* TiPtS2Se2 [P3m1]: optB88-vdW lowest optical-branch frequency at the BZ center (negative for an imaginary mode) 35.76 cm⁻¹
* tetragonal La1 Ni2 P2 [I4/mmm], biaxially strained by +2% in the (001) plane: HSE density of electronic states g(E) within roughly 0.2 eV on either side of the Fermi level 0.294 states/eV per atom
* triclinic Hf1 Sb2 Zr3 [P1]: optPBE-vdW formation energy per atom -0.56 eV/atom
* IrIn2 [P-62m]: SG4 V/N 18.8 Å3/atom
* HfPdCu4 [F-43m]: PET-OMat-S (machine-learned potential) (remark: without LO-TO splitting) highest-frequency Γ mode without LO–TO splitting 342 cm⁻¹
* Cs2TiSe3 [Cmcm], -2% biaxial strain in the (010) plane: r²SCAN (remark: without LO-TO splitting) highest-frequency Γ mode without LO–TO splitting 352 cm⁻¹
* cubic Au1 Hf1 Li2 [F-43m]: RPA@r²SCAN formation energy per atom -0.12 eV/atom
* monoclinic Mo2 S5 Se1 Ti1 [Cm], at the lattice parameters of Hf2TiS5Se: rVV10 density of electronic states g(E) within roughly 0.2 eV on either side of the Fermi level 0.445 states/eV per atom
* cubic Fe1 Mn1 Sn1 Ta1 [F-43m]: DFT-LDA V/N 13.6 Å3/atom
* orthorhombic Mo3 W5 [Cmmm], at the lattice parameters of Ta3W5: SCAN+rVV10 density of electronic states g(E) within roughly 0.2 eV on either side of the Fermi level 0.423 states/eV per atom
* delafossite LaCuO2, uniaxially strained by +1% along [11-20]: HSE calculated min. direct gap 3.948 eV, energy relative to the unstrained structure 0.704 meV/atom, uniaxial stress (+ tensile, − compressive) 1.244 GPa
* NiPdZn2As2 [P-4m2], -1.5% uniaxial strain along [100]: HSE12s density of electronic states g(E) within roughly 0.2 eV on either side of the Fermi level 0.231 states/eV per atom, energy relative to the unstrained structure 0.762 meV/atom, uniaxial stress (+ tensile, − compressive) -0.975 GPa
* rhombohedral Bi2 Cd1 O6 Pb1 [R3]: SevenNet-l3i5 (machine-learned potential) lowest optical-branch frequency at the BZ center (negative for an imaginary mode) 75.93 cm⁻¹
* monoclinic Bi1 Nb1 O6 Pb2 [C2/m]: r²SCAN+rVV10 calculated min. direct gap 2.106 eV
* tetragonal Al2 Ca1 Cu1 Ga1 [I4mm]: GGA-PBEsol electron-phonon resistivity at 300 K 9.1 uOhm cm
* orthorhombic Ca1 Cr1 O1 S1 [Cmc21]: HISS V/N 18.2 Å3/atom
* monoclinic Al1 Ga1 Nb2 O8 [Cm]: r²SCAN+D3(BJ) (remark: doubtful) effective mass of electrons 1.47 m_e
* Ba2TiNbO6 [Fm-3m]: HSE (remark: doubtful: it includes the strain energy of another functional's geometry) formation energy per atom -3.07 eV/atom
* tetragonal Nb1 Sc1 Si1 [P4/nmm]: PBEsol+DMFT calculated band gap 0.00 eV
* monoclinic Br4 Cl3 I1 Pb4 [Cm]: r²SCAN+rVV10 formation energy per atom -1.26 eV/atom
* rhombohedral Al3 As6 In4 P1 [R3m]: r²SCAN hole eff. mass (directional harmonic avg.) 0.181 m_e
* rhombohedral Be2 Cd1 S5 Zn2 [R3m], biaxially strained by +1% in the (11-20) plane: MACE-MPA-0 (machine-learned potential) lowest optical-branch frequency at the BZ center (negative for an imaginary mode) 43.07 cm⁻¹
* tetragonal Co1 La1 Ni1 P2 [I-4m2]: HSE calculated band gap 0.00 eV
* monoclinic C3 Nb1 Ti1 W1 [Cm]: PET-OMAD-S (machine-learned potential) (remark: without LO-TO splitting) highest-frequency Γ mode without LO–TO splitting 640 cm⁻¹